DFT results

Formula & System & Method & Remark & Result \\
\hline
a free-standing (100) film of 6 cation layers cut from antipolar orthorhombic (Pbca) HfO2 & indexed on a 10.0 × 5.2 × 5.0 Å cell, with 1 × (3 O replaced by 2 N) on each face per 26 Å² cell & HSE06 on r²SCAN+rVV10 geometries & not checked against measurements; the k-mesh can miss a band edge & average bulk-based EA of the two surfaces 2.32 eV \\
Co (0001), bare & reaction [C6H5N]H* + Hf(NMe2)4 → [C6H5N]Hf(NMe2)3* + HNMe2 (Hf(NMe2)4 = tetrakis(dimethylamido)hafnium) at a full inhibitor layer of aniline (bound by aniline → C6H6N* + ½ H2; 2.0 per nm²), less one molecule per cell,, 1.47 nm² supercell & r²SCAN+rVV10 & not checked against measurements & transition-state energy referenced to the reactants at infinite separation -0.82 eV; surface reaction barrier starting from the adsorbed state 0.44 eV; reaction energy from the separated reactants to the adsorbed products -1.71 eV; reaction energy from the separated reactants to the separated products -1.11 eV \\
reduced-density amorphous InGaZnO4 (ρ = 5.24 g cm⁻³) & In atom (neighbours O at 2.10, 2.14, 2.17, 2.19, 2.25 and 2.33 Å; nearest metal Zn at 3.00 Å), defect-free quenched configuration #2 & r²SCAN & not checked against measurements; a learned potential made the glass & initial-state chemical shift of the In 1s binding energy from its mean in the defect-free film -0.07 eV \\
second intermediate in the aqueous cleavage of the Si-O bond of Si(OH)3-OH by HF2⁻ & 3 further explicit waters, etchant at 1 mol/L, associative path; at this point: adduct & ωB97M-V/SMD//B3LYP-D4 & - & Wiberg index of the scissile Si–O bond to the leaving group 0.45; IAO charge on the central Si atom 1.92 e; partial charge on the leaving oxygen from intrinsic atomic orbital analysis -0.76 e; Wiberg bond order of the new Si–F bond 0.49 \\